Formula & Space group & Case & Functional & Remark & Calculated band gap [eV] & measured \\
\hline
Rb$_2$NiAs$_2$ & Pnma, No. 62 & - & r²SCAN & - & 1.0 & - \\
Pr2MgO4 & Cmce & - & r²SCAN & 4f levels left out & 3.7 & - \\
KLiBeF$_4$ & P6$_3$, No. 173 & - & r²SCAN & - & 7.8 & - \\
Co(OH)$_3$ & P2$_1$2$_1$2$_1$, No. 19 & - & r2SCAN+U+rVV10 & - & 2.5 & - \\
RbTa(PO$_4$)$_2$ & C2/m, No. 12 & - & HSE06 & - & 5.1 & - \\
NaMg$_3$CrO$_5$ & C2/m, No. 12 & - & r2SCAN+U & - & 3.8 & - \\
RaBaPbTeO6 & I-4 & - & HSE06 & - & 2.9 & - \\
RbKPdO2 & Imm2 & - & HSE06 & - & 3.2 & - \\
Pb$_2$HgCrO$_6$ & P$\bar{1}$, No. 2 & - & HSE06 & - & 2.9 & - \\
AcCuNb2O7 & P4/mmm & - & HSE06 & - & 1.6 & - \\
CsTh$_2$Te$_6$ & Amm2, No. 38 & - & HSE06 & - & 0.0 & - \\
Fe$_8$AlGe$_3$ & Pmm2, No. 25 & - & r²SCAN & - & 0.0 & - \\
KTaTe3 & P63/mmc & - & r2SCAN+rVV10 & - & 0.0 & - \\
Zn2Si2AsP3 & C2 & - & r2SCANh & - & 2.0 & - \\
MnSn$_2$ & I4/mcm, No. 140 & - & GGA-PBE & - & 0.0 & - \\
LuCoGa4Al & P4/mmm & - & r²SCAN & - & 0.0 & - \\
Li2SnN2 & P-3m1 & start: r²SCAN & GW (G0W0 from r2SCAN) & - & 3.4 & - \\
Tl$_2$SeCl$_4$ & P4/mmm, No. 123 & - & DD-RSH-CAM with spin-orbit coupling & - & 3.8 & - \\
MgV$_2$O$_6$ & C2/m, No. 12 & - & GGA-PBE & - & 2.5 & - \\
MgP$_4$ & P2$_1$/c, No. 14 & - & DD-r2SCANH & - & 1.3 & - \\
Tb$_2$O$_2$S & P$\bar{3}$m1, No. 164 & - & HSE06 & 4f levels left out & 4.1 & - \\
InN & F$\bar{4}$3m, No. 216 & - & HSE06 & - & 0.5 & band gap = 0.61 eV (zincblende, direct) \\
Cs$_2$Ba$_3$GeCl$_4$ & Immm, No. 71 & - & DD-r2SCANH with spin-orbit coupling & - & 0.7 & - \\
Na9PdO5 & R3m & - & r²SCAN & - & 0.0 & - \\
RbBa$_2$Ta$_3$O$_{10}$ & I4mm, No. 107 & - & r²SCAN & - & 2.4 & - \\
Fe$_3$NiN & P4/mmm, No. 123 & - & GGA-PBE & - & 0.0 & - \\
CsHTeO$_3$ & P1, No. 1 & - & r2SCANh & - & 4.9 & - \\
KCoCl$_3$ & P4/mmm, No. 123 & - & HSE06 & - & 3.9 & - \\
NaPtAs & I4$_1$md, No. 109 & - & r²SCAN & - & 0.0 & - \\
α-RbAlF4 & P4/mbm & - & HSE06 & - & 9.4 & - \\
BaHg$_2$F$_6$ & I4/mmm, No. 139 & - & r²SCAN & - & 2.4 & - \\
Li8Sn & R-3 & - & r²SCAN & - & 0.0 & - \\